PET-OMat-S (machine-learned potential) gives FeCo3 (Pmmm) (+1% uniaxial strain along [010]) a volume per atom of 11 A^3/atom.
vdW-DF-cx predicts that HfSeTe (P2/m) has a volume per atom of 27 A^3/atom.